At the HSE06 on r2SCAN geometries level, an O atom (bonded to 2 Ga and 1 Zn; 3.00 Å from the defect) at interstitial H (charge +1; as a hydroxyl; nearest metals Ga at 2.4 Å, In at 2.6 Å, Zn at 2.8 Å, Ga at 3.2 Å and Zn at 3.3 Å) in amorphous InGaZnO4 of low density (4.75 g/cm³) (remark: such values missed their lab check; a learned potential made the glass; the sign means little, as η is near 1) shows a ¹⁷O QCC (C_Q) of 5.16 MHz.